{"formula": "cubic MoTl2KF6", "sg": "Fm-3m, #225", "xc": "r²SCAN", "remark": "the magnetic order is undecided", "magnetization M [μ_B/atom]": 0.30}
{"formula": "cubic AgCs", "sg": "Pm-3m, #221", "xc": "r²SCAN", "magnetization M [μ_B/atom]": 0.00}
{"formula": "hexagonal AuSrP", "sg": "P63/mmc, #194", "xc": "HSE06", "magnetization M [μ_B/atom]": 0.00}
{"formula": "Cu2ZnO4", "sg": "Imma", "xc": "r²SCAN", "magnetization M [μ_B/atom]": 0.57}